First-principles data

compound; space group; system; method; remark; result
TiB2; P6/mmm; Cl(i) diffusion; DFT-r2SCAN; "not checked against measurements; the barrier for three-dimensional diffusion is at rougher settings; one hop wasn't confirmed by a DFT saddle, so a barrier may be higher"; "migration barrier for 3D diffusion without ZPE correction 2.14 eV; 3D migration energy barrier E_m with zero-point correction 2.13 eV"
Hf; P63/mmc; Cl(i) diffusion; PBEsol on rescaled r²SCAN geometries; not checked against measurements; "migration barrier for 3D diffusion without ZPE correction 2.07 eV; activation energy for three-dimensional migration including r2SCAN zero-point energy 2.05 eV"
Al3Ni2; P-3m1; F(i) diffusion; r²SCAN+rVV10 on rescaled r²SCAN geometries; "not checked against measurements; one hop wasn't confirmed by a DFT saddle, so a barrier may be higher; reaching this path from the most stable site may cost more"; "migration barrier for 3D diffusion without ZPE correction 3.55 eV; activation energy for three-dimensional migration including r2SCAN zero-point energy 3.54 eV"
Ti; P63/mmc; He(i) diffusion; PBEsol on rescaled r²SCAN geometries; not checked against measurements; "migration barrier for 3D diffusion without ZPE correction 0.37 eV; activation energy for three-dimensional migration including r2SCAN zero-point energy 0.31 eV"
AlMo3; Pm-3n; Ar(i) diffusion; RPBE on rescaled r²SCAN geometries; not checked against measurements; "migration barrier for 3D diffusion without ZPE correction 0.42 eV; activation energy for three-dimensional migration including r2SCAN zero-point energy 0.41 eV"
CoSi; P213; S migration by the interstitial mechanism; DFT-r2SCAN; "not checked against measurements; the small cell strains the interstitial, raising its energy; the small cell strains the saddle, raising its energy"; "migration barrier for 3D diffusion without ZPE correction 0.43 eV; 3D migration energy barrier E_m with zero-point correction 0.40 eV"
VSi2; P6222; F(i) diffusion; DFT-r2SCAN; "not checked against measurements; reaching this path from the most stable site may cost more"; "migration barrier for 3D diffusion without ZPE correction 0.57 eV; 3D migration energy barrier E_m with zero-point correction 0.55 eV"
Ti2AlC; P63/mmc; Cl migration by the interstitial mechanism; DFT-r2SCAN; "not checked against measurements; a lower path may have been missed"; "migration barrier for 3D diffusion without ZPE correction 5.04 eV; 3D migration energy barrier E_m with zero-point correction 5.04 eV"
Ti2AlN; P63/mmc; B migration by the interstitial mechanism; PBEsol on rescaled r²SCAN geometries; not checked against measurements; "migration barrier for 3D diffusion without ZPE correction 4.63 eV; activation energy for three-dimensional migration including r2SCAN zero-point energy 4.66 eV"
TiSi; Pnma; I migration by the interstitial mechanism, at rest I takes a site of Si and pushes that atom out; RPBE on rescaled r²SCAN geometries; "not checked against measurements; the lowest interstitial has a host atom off its site, which may take a high barrier to reach; in the undisturbed crystal it would dissolve less, bind to vacancies much more strongly and perhaps move faster; the small cell strains the interstitial, raising its energy; the small cell strains the saddle, raising its energy"; "migration barrier for 3D diffusion without ZPE correction 2.33 eV; activation energy for three-dimensional migration including r2SCAN zero-point energy 2.32 eV"
TiSi2; Cmcm; C(i) diffusion; PBEsol on rescaled r²SCAN geometries; not checked against measurements; "migration barrier for 3D diffusion without ZPE correction 1.89 eV; activation energy for three-dimensional migration including r2SCAN zero-point energy 1.84 eV"
NbC; Fm-3m; B(i) diffusion; RPBE on rescaled r²SCAN geometries; not checked against measurements; "migration barrier for 3D diffusion without ZPE correction 1.27 eV; activation energy for three-dimensional migration including r2SCAN zero-point energy 1.27 eV"
RuSi; Pm-3m; I(i) diffusion, at rest I takes a site of Si and pushes that atom out; RPBE on rescaled r²SCAN geometries; "not checked against measurements; the small cell strains the interstitial, raising its energy; the small cell strains the saddle, raising its energy"; "migration barrier for 3D diffusion without ZPE correction 1.71 eV; activation energy for three-dimensional migration including r2SCAN zero-point energy 1.71 eV"
CoSi2; Fm-3m; He migration by the interstitial mechanism, on the way He takes a site of Co and pushes that atom out; r²SCAN+rVV10 on rescaled r²SCAN geometries; not checked against measurements; "migration barrier for 3D diffusion without ZPE correction 2.48 eV; activation energy for three-dimensional migration including r2SCAN zero-point energy 2.47 eV"
Au; Fm-3m; C(i) diffusion; RPBE on rescaled r²SCAN geometries; the same calculation in r2SCAN missed its lab check on diffusivities; "migration barrier for 3D diffusion without ZPE correction 0.52 eV; activation energy for three-dimensional migration including r2SCAN zero-point energy 0.49 eV"
NbAl3; I4/mmm; P migration by the interstitial mechanism; DFT-r2SCAN; not checked against measurements; "migration barrier for 3D diffusion without ZPE correction 0.86 eV; 3D migration energy barrier E_m with zero-point correction 0.84 eV"
WSi2; I4/mmm; N(i) diffusion; DFT-r2SCAN; not checked against measurements; "migration barrier for 3D diffusion without ZPE correction 1.56 eV; 3D migration energy barrier E_m with zero-point correction 1.51 eV"
V2N; P-31m; F migration by the interstitial mechanism; PBEsol on rescaled r²SCAN geometries; "not checked against measurements; reaching this path from the most stable site may cost more"; "migration barrier for 3D diffusion without ZPE correction 1.97 eV; activation energy for three-dimensional migration including r2SCAN zero-point energy 2.00 eV"
IrO2; P42/mnm; P(i) diffusion; DFT-r2SCAN; "not checked against measurements; reaching this path from the most stable site may cost more"; "migration barrier for 3D diffusion without ZPE correction 2.94 eV; 3D migration energy barrier E_m with zero-point correction 2.90 eV"
Ta; Im-3m; He(i) diffusion; PBEsol on rescaled r²SCAN geometries; not checked against measurements; "migration barrier for 3D diffusion without ZPE correction 0.10 eV; activation energy for three-dimensional migration including r2SCAN zero-point energy 0.09 eV"
Ni2Si; Pnma; P(i) diffusion, at rest P takes a site of Si and pushes that atom out; r²SCAN+rVV10 on rescaled r²SCAN geometries; "not checked against measurements; the lowest interstitial has a host atom off its site, which may take a high barrier to reach; in the undisturbed crystal it would dissolve less, bind to vacancies more strongly and perhaps move faster; the small cell strains the saddle, raising its energy; reaching this path from the most stable site may cost more"; "migration barrier for 3D diffusion without ZPE correction 1.07 eV; activation energy for three-dimensional migration including r2SCAN zero-point energy 1.06 eV"
Nb; Im-3m; F(i) diffusion; r²SCAN+rVV10 on rescaled r²SCAN geometries; not checked against measurements; "migration barrier for 3D diffusion without ZPE correction 0.60 eV; activation energy for three-dimensional migration including r2SCAN zero-point energy 0.60 eV"
TiCo; Pm-3m; C(i) diffusion; DFT-r2SCAN; "not checked against measurements; run without spin, though r2SCAN and PBEsol would make the crystal ferromagnetic; the whole cell distorts at a saddle, so it may depend much on the cell's size; reaching this path from the most stable site may cost more"; "migration barrier for 3D diffusion without ZPE correction 1.22 eV; 3D migration energy barrier E_m with zero-point correction 1.18 eV"
Pd; Fm-3m; Ar migration by the interstitial mechanism, at rest Ar takes a site of Pd and pushes that atom out; r²SCAN+rVV10 on rescaled r²SCAN geometries; "not checked against measurements; run without spin, though r2SCAN would give the crystal moments; the small cell strains the interstitial, raising its energy; the small cell strains the saddle, raising its energy; a lower path may have been missed; reaching this path from the most stable site may cost more"; "migration barrier for 3D diffusion without ZPE correction 0.15 eV; activation energy for three-dimensional migration including r2SCAN zero-point energy 0.15 eV"